First-principles data

Task: estimate the rev-vdW-DF2 result for hexagonal WOSe in #187 (remark: doubtful).
Answer: Voigt–Reuss–Hill shear modulus 23.30 GPa, polycrystalline Young's modulus (Hill) 63.26 GPa, elastic stiffness coefficient c11 240.4 GPa, elastic stiffness coefficient c12 165.1 GPa, elastic stiffness coefficient c13 17.46 GPa and elastic stiffness coefficient c33 49.06 GPa

Task: estimate the r2SCAN meta-GGA result for a neutral Sc vacancy in ThSc3As4 in Pm-3m (32-atom cell, from the pure elements).
Answer: ΔEf 3.9 eV

Q: What does rVV10 give for a (100) film of TiO2 (about 14 Å thick)?
A: The VBM depth below vacuum is 7.7 eV.

Task: estimate the r2SCAN+SOC result for Ru4IrCu3Al6 in Amm2.
Answer: DOS within ~0.4 eV of EF 0.450 states/eV per atom